Calculated properties

r²SCAN+rVV10 with HSE06 band edges run on Sc (0001)/single-layer SnO (remark: this method failed a lab check: a barrier's change between two contacts, against spectra) finished: electron barrier height = 1.632 eV, hole barrier height = 2.356 eV
r²SCAN+rVV10 run on Zr (0001)/B-terminated Ta2B (001) (CuAl2 structure) interface finished: work of separation = 4.55 J/m², adhesion energy Wad (capped at twice the metal's surface energy) = 3.90 J/m², contact angle = 0 degrees, interface distance d_int = 1.51 Å
r²SCAN+rVV10 with HSE06 band edges run on Fm-3m Li3Sb(110) on F-43m ScPdSb(110) finished: valence band offset Ev(Li3Sb) − Ev(ScPdSb) = -0.45 eV, conduction band offset Ec(Li3Sb) − Ec(ScPdSb) = 0.18 eV
r²SCAN+rVV10 run on Ir (111) [Fm-3m] on top of NiF2 (101) [P4_2/mnm] finished: shortest distance across the interface = 2.16 Å, interfacial dipole = -0.21 eV
r²SCAN+rVV10 with HSE06 band edges run on LaSn3 (111) [Pm-3m] contact to Na2S (111) [Fm-3m] (remark: this method failed a lab check: a barrier's change between two metals on one substrate) finished: electron barrier height = 1.19 eV, hole barrier height = 2.40 eV
r²SCAN+rVV10 run on Pd4S (110) [P-42_1c] on top of CaMg2Bi2 (10-11) [P-3m1] (remark: this method failed a lab check: work of separation) finished: work of separation = 2.15 J/m²
r²SCAN+rVV10 run on ErMg (100) [Pm-3m] on top of AlInAs2 (001) [P-4m2] [zincblende (100)] finished: shortest distance across the interface = 2.67 Å, interfacial dipole = -1.01 eV
r²SCAN+rVV10 run on MgAu (110) [Pm-3m] on top of Nb5B6 (010) [Cmmm] finished: work of separation = 2.79 J/m², shortest distance across the interface = 2.70 Å, CPD = 0.02 eV